DFT results

When Ir1 Sb1 Se4 [C2/m, no. 12] (at T = 600 K) is calculated with r2SCAN+rVV10, the cubic anharmonic force as a percentage of the harmonic force at classical thermal displacements is 20, the percent 4-phonon contribution to τ⁻¹ of heat-carrying phonons is 9 and the tunnelling contribution as a percentage of thermal conductivity is 1.
When As4 Ca3 P2 Sr3 [P-62m, no. 189] (at T = 300 K) is calculated with r2SCAN+rVV10, the cubic anharmonic force as a percentage of the harmonic force at classical thermal displacements is 20, the percent 4-phonon contribution to τ⁻¹ of heat-carrying phonons is 4 and the tunnelling contribution as a percentage of thermal conductivity is 4.
When Ag1 La1 Mo2 O8 [I-4, no. 82] (at T = 300 K) is calculated with r2SCAN, the cubic anharmonic force as a percentage of the harmonic force at classical thermal displacements is 15, the percent 4-phonon contribution to τ⁻¹ of heat-carrying phonons is 14 and the tunnelling contribution as a percentage of thermal conductivity is 21.
When Ge2P2S6 [Pc] (at 300 K) is calculated with r2SCAN+rVV10, the cubic anharmonic force as a percentage of the harmonic force at classical thermal displacements is 16, the percent 4-phonon contribution to τ⁻¹ of heat-carrying phonons is 9 and the tunnelling contribution as a percentage of thermal conductivity is 11.
We ran r2SCAN+U on VO2 [Pbca] (at 600 K) (remark: These force constants put the top of the spectrum at 813 cm⁻¹, where frozen waves give 856, so the fit is doubtful) and found that its cubic anharmonic force as a percentage of the harmonic force at classical thermal displacements is 20, its percent 4-phonon contribution to τ⁻¹ of heat-carrying phonons is 6 and its tunnelling contribution as a percentage of thermal conductivity is 15.
We ran r2SCAN on Be2 Er2 Ge1 O7 [P-421m, no. 113] (at T = 600 K) and found that its cubic anharmonic force as a percentage of the harmonic force at classical thermal displacements is 21, its percent 4-phonon contribution to τ⁻¹ of heat-carrying phonons is 16 and its tunnelling contribution as a percentage of thermal conductivity is 28.
When Ca1 Ge4 O12 Y2 [Cmme, no. 67] (at T = 600 K) is calculated with r2SCAN, the cubic anharmonic force as a percentage of the harmonic force at classical thermal displacements is 21, the percent 4-phonon contribution to τ⁻¹ of heat-carrying phonons is 11 and the tunnelling contribution as a percentage of thermal conductivity is 40.
We ran r2SCAN on SrTiIrO6 [P312] (at 300 K) and found that its cubic anharmonic force as a percentage of the harmonic force at classical thermal displacements is 16, its percent 4-phonon contribution to τ⁻¹ of heat-carrying phonons is 11 and its tunnelling contribution as a percentage of thermal conductivity is 7.